DFT results

As measured, Zn2SiO4 (willemite, R-3) has a band gap of 5.4 eV. Within r²SCAN + spin-orbit coupling, Zn<sub>2</sub>SiO<sub>4</sub> in Pnma is found to have a r2SCAN gap with SOC of 3.43 eV.
Within r²SCAN shifted to the HSE06 gap, K3CeNp2O9 in Cm is found to have a refractive index in the long-wavelength limit of 2.05, a high-frequency dielectric constant ε<sub>∞</sub> of 4.19, a n(589 nm) of 2.12, a Δn(λ → ∞) of 0.035, a birefringence at 589 nm of 0.057 and an Abbe number of 15.
ScTaCoRu in F-43m was studied in r²SCAN, where its lightness (L*) equals 77, its redness (a*) equals -1, its CIELAB b* equals -2 and its C* equals 2.
Within r²SCAN, VNiRhIr in Pmmm is found to have an optical absorption per unit volume of a small spherical particle in water between 400 and 700 nm of 6.6 μm²/μm³ and an optical absorption per unit volume of a small spherical particle in water between 700 and 1350 nm of 2.1 μm²/μm³.
Within r²SCAN, Rb<sub>2</sub>BiMoO<sub>4</sub>(PO<sub>4</sub>) in Ibca is found to have an elastic stiffness C44 of 10.0 GPa, an elastic stiffness C55 of 8.8 GPa and an elastic stiffness C66 of 24.0 GPa.
CsNaMgO<sub>2</sub> in C2/c was studied in r²SCAN, where its volume equals 16.7 Å³ per atom.
BaSnSiSe4 in P21/m was studied in r²SCAN+rVV10 shifted to the HSE06 gap, where its calculated blueshift of the absorption onset from the bandgap equals 0.23 eV, its threshold energy for direct absorption of 10 per micrometer equals 2.95 eV, its optical absorption coefficient for vertical transitions at a wavelength of 589 nm equals 0.00 per μm and its η<sub>max</sub> of an ideal 0.5 μm thick solar cell (direct transitions only) equals 7.8 %.
Within r²SCAN+rVV10, K<sub>3</sub>IBrCl in P2<sub>1</sub>/m is found to have a b-axis hole effective mass of 0.59 m_e and a m<sub>h</sub>* along a of 31 m_e.